Simulation summary

## wurtzite gallium mononitride (No. 186), Hg substituting for Ga, charge 0, spin 1/2, about Cs symmetry, nucleus: Ga with 4 N at 1.93 to 1.94 Å, 1.94 Å from the atom with the most spin, mean of 2 alike
DD-PBE0 on HSE06 geometries results
⁶⁹Ga quadrupole coupling constant: 11.0 MHz
Voronoi spin population of the atom: -0.004 electrons